{"compound": "beta-Ga2O3", "space_group": "C2/m", "system": "F on O's site next to Ti on Ga's site, charge +1, spin 1/2, on the O site with 3 Ga at a mean 1.91 Å and the Ga site with 6 O at a mean 2.00 Å, about C1 symmetry, nucleus: Ga with 4 O at 1.83 to 1.88 Å, 3.45 Å from the atom with the most spin", "method": "HSE06", "remark": "rough, as it's sensitive to the k-mesh; the isotropic part lacks core polarization", "⁶⁹Ga principal hyperfine coupling constant (smallest in magnitude) [MHz]": 17.8, "⁶⁹Ga principal hyperfine coupling constant (second largest in magnitude) [MHz]": 18.2, "⁶⁹Ga principal hyperfine coupling constant (largest in magnitude) [MHz]": 20.4}
{"compound": "GaN", "system": "manganese–scandium complex (Mn_{Ga}–Sc_{Ga}), charge +1, spin 3/2, about Cs symmetry, nucleus: Ga with 4 N at 1.92 to 1.97 Å, 3.24 Å from the atom with the most spin, mean of 2 alike", "method": "HSE06", "remark": "the isotropic part lacks core polarization", "⁶⁹Ga principal hyperfine coupling constant (smallest in magnitude) [MHz]": 17.6, "⁶⁹Ga principal hyperfine coupling constant (second largest in magnitude) [MHz]": 18.0, "⁶⁹Ga principal hyperfine coupling constant (largest in magnitude) [MHz]": 22.6}
{"compound": "zinc-blende GaP", "space_group": "F-43m", "system": "Te on P's site next to interstitial H, charge +1, spin 1/2, about Cs symmetry, nucleus: Ga with 4 P at 2.36 to 2.62 Å, with the most spin", "method": "HSE06", "remark": "this charge is never the stable one; the isotropic part lacks core polarization", "⁶⁹Ga principal hyperfine coupling constant (smallest in magnitude) [MHz]": 1150, "⁶⁹Ga principal hyperfine coupling constant (second largest in magnitude) [MHz]": 1151, "⁶⁹Ga principal hyperfine coupling constant (largest in magnitude) [MHz]": 1347}